DFT results

RPBE//rev-vdW-DF2 predicts that the dissociation Si2Cl6* → SiCl2SiCl3* + Cl* on the Ni-terminated δ-Ni2Si(100) surface (axis setting b < a < c) precovered with 22.9 Ni atoms per nm² (1.05 nm² cell) (remark: the saddle is mainly another motion than the bond's breaking) has an E_TS relative to the gas-phase reactant of 0.62 eV. transition-state theory with Eckart tunneling on ωB97M-V//ωB97X-D3(BJ) predicts that MoOCl4 + HBr → MoOBrCl3 + HCl (gas-phase protonolysis) (remark: this method missed its lab check on rates) has a base-10 logarithm of the high-pressure-limit probability of reaction per collision at 100 °C of -9.9, a base-10 logarithm of the high-pressure-limit probability of reaction per collision at 200 °C of -8.7, a base-10 logarithm of the high-pressure-limit probability of reaction per collision at 300 °C of -7.8 and a base-10 logarithm of the high-pressure-limit probability of reaction per collision at 400 °C of -7.2.